DFT results

[HSE06 on r2SCAN+rVV10 geometries] a free-standing (110) film of 3 cation layers cut from non-polar orthorhombic (Pbcn) HfO2, indexed on a 4.9 × 5.7 × 5.2 Å cell, bare (remark: not checked against measurements; the k-mesh can miss a band edge): electron affinity measured from the bulk EC to the mean of the two surface vacuum levels = 1.31 eV
[rev-vdW-DF2] amorphous SiO2 surface with 4.1 OH groups per nm², band of the symmetric C-H stretch of CH3 bonded to C (one mode per cell) at the reacting site after the step O-H* + Si(nPr)(OMe)3 → O-Si(nPr)(OMe)2* + MeOH, 1.5 nm² surface cell (remark: not checked against measurements; one small patch, and a learned potential made the glass; the product may have lower forms): surface-normal component of the infrared intensity per cell = 19 km/mol
[DFT-r2SCAN] amorphous In-Zn mixed oxide with a molar In-to-Zn ratio of 1:3, In atom (bonded to 5 O; to 6 O without the defect; 2.61 Å from the defect) at an O vacancy holding one H (charge +1; as H on metal; the missing O was bonded to 2 In and 2 Zn; nearest metals Zn at 1.8 Å, Zn at 2.3 Å, In at 2.5 Å, In at 2.6 Å and Zn at 2.8 Å) (remark: such values missed their lab check, which had only other elements; a learned potential made the glass): nuclear quadrupole interaction constant C_Q(¹¹⁵In) = 346 MHz, ηQ = 0.12
[ωB97M-V//ωB97X-D3(BJ)] gas-phase dissociative electron attachment e⁻ + B(CH2Ph)Cl2 → BCl2⁻ + CH2Ph (remark: not checked against measurements): 0 K thermochemical threshold energy = 2.61 eV
[DFT-r2SCAN] Ru2Al3 (I4/mmm), Al vacancy (remark: this method missed its lab check on diffusion in compounds; uses lower magnetic states in which it wasn't relaxed): basal-plane migration energy = 0.91 eV, Ea for diffusion in the a–b plane, formation energy included, stoichiometric material at 300 °C = 3.25 eV
[scalar-relativistic r2SCAN] isolated neutral Na–Cr diatomic system, lowest-energy state found, zero impact parameter, as a function of c.m. collision energy (remark: not checked against measurements): r_min at 1 eV = 2.006 angstrom, r_min at 3 eV = 1.742 angstrom, r_min at 10 eV = 1.419 angstrom, r_min at 30 eV = 1.153 angstrom, r_min at 100 eV = 0.865 angstrom, r_min at 300 eV = 0.609 angstrom
[DFT-r2SCAN] zincite (zinc oxide), point defect Rh_Zn: net atomic charge of Rh from Bader analysis, defect charge state +3 = 1.67 e, net atomic charge of Rh from Bader analysis, defect charge state +2 = 1.51 e, net atomic charge of Rh from Bader analysis, defect charge state 0 = 0.99 e
[DFT-PBEsol] Ag diffusion along the Σ9 (221)[1-10] symmetric tilt grain boundary in fcc Au (remark: the same calculation in r2SCAN missed its lab check): activation energy for migration of the Ag–vacancy pair on Au sites along [1-10] = 0.40 eV, activation energy for migration of the Ag–vacancy pair on Au sites along [11-4] = 0.49 eV, barrier to silver migration by an interstitial or interstitialcy mechanism along [11-4] = 0.62 eV